r2SCAN+rVV10 gives Y-doped polar orthorhombic HfO$_{2}$ (Pca2₁) with Y on 6.25% of cation sites and charge-compensating vacancies on 1.56% of O sites ((111) epitaxial film, biaxial strain of +1%, alloy modelled by one Hf$_{30}$Y$_{2}$O$_{63}$ SQS, spatially uniform switching where the spacer layers turn polar and the polar layers turn into spacers) (remark: this method missed its lab check; another path to the same state is lower; real films switch at far lower fields) an E$_{c}$,int from the path's maximum slope, forward direction of 16.7 MV/cm and an intrinsic coercive field for backward switching, from the steepest slope of the energy path of 13.9 MV/cm.

r2SCAN+rVV10 predicts that Sc-doped polar orthorhombic HfO$_{2}$ (Pca2₁) with Sc on 6.25% of cation sites and charge-compensating vacancies on 1.56% of O sites ((001) epitaxial film, biaxial strain of +2%, alloy modelled by one Hf$_{30}$Sc$_{2}$O$_{63}$ SQS, spatially uniform switching where the spacer layers turn polar and the polar layers turn into spacers) (remark: this method missed its lab check; the path passes a structure below both polar states; real films switch at far lower fields) has an E$_{c}$,int from the path's maximum slope, forward direction of 38.9 MV/cm and an intrinsic coercive field for backward switching, from the steepest slope of the energy path of 32.7 MV/cm.

LDA gives Ba/W co-substituted Pca2₁ ZrO$_{2}$ (Ba on 3.12% of cation sites, W on 3.12% of cation sites) (zero external stress, one special quasi-random Zr$_{30}$BaWO$_{64}$ cell, domain-wall-free switching with interchange of the spacer and polar layers) (remark: the same calculation in r2SCAN+rVV10 missed its lab check; real films switch at far lower fields) an E$_{c}$,int from the path's maximum slope, forward direction of 9.0 MV/cm and an intrinsic coercive field for backward switching, from the steepest slope of the energy path of 9.3 MV/cm.

r2SCAN+rVV10 gives Na and Al co-doped wurtzite ZnO (25% and 25% of cation sites, respectively) (zero pressure, single Zn$_{24}$Na$_{12}$Al$_{12}$O$_{48}$ SQS realization, uniform (no nucleation or domain walls) switching through the layered hexagonal structure) (remark: this method missed its lab check; real films switch at far lower fields) an E$_{c}$,int from the path's maximum slope, forward direction of 15.1 MV/cm and an intrinsic coercive field for backward switching, from the steepest slope of the energy path of 15.3 MV/cm.